Computed values

Au2P2S6 (C2/m) / DFT-HSE06 / theoretical band gap with spin-orbit coupling 0.00 eV
Sr2MgPt (Cmcm) / DFT-r2SCAN / formation energy -0.52 eV/atom
LaPtCu (P63/mmc) / DFT-r2SCAN / mean interband ε2 from 800 to 2500 nm 32
LaScIrO6 (P-31c) / DFT-r2SCAN / Curie Weiss temperature -147 K